Simulation summary

| crystal | space group | system | theory | remark | result |
|---|---|---|---|---|---|
| SnGa2GeP4 | Fmm2 | on the lattice of SnIn2GeP4 | DFT-LDA | - | density of states within about 0.2 eV of the Fermi level 0.299 states/eV per atom |
| WCrPd4 | No. 123 | - | PET-OMat-S (machine-learned potential) | not the ground state | shear modulus (Hill average) 77.18 GPa; Young's modulus (Hill average) 199.0 GPa; elastic constant C11 298.2 GPa; elastic constant C12 32.54 GPa; elastic constant C13 128.3 GPa; elastic constant C33 247.7 GPa |
| Rb2TlBr3 | No. 71 | in the K2TlBr3 lattice | HSE06 hybrid DFT | - | computed smallest direct gap 4.502 eV |
| CeCuPb | No. 194 | - | SevenNet-0 (machine-learned potential) | without LO-TO splitting | top optical phonon 152 cm⁻¹ |
| Ti2W3O12 | No. 60 | in the In2W3O12 lattice | HSE06 hybrid DFT | - | net moment 0.12 μB per atom |
| Sr3ZnO4 | Pm-3m | - | DFT (PBEsol) | - | shear modulus (Hill average) 59.85 GPa; Young's modulus (Hill average) 150.0 GPa; elastic constant C11 195.7 GPa; elastic constant C12 53.93 GPa; elastic constant C44 53.44 GPa; Poisson's ratio (Hill average) 0.253 |
| NbHgI4 | No. 12 | - | r2SCAN+rVV10 | - | density of states within about 0.2 eV of the Fermi level 0.443 states/eV per atom |
| Al3SbO7 | No. 160 | - | r2SCAN meta-GGA | - | mean electron mass 0.53 electron masses |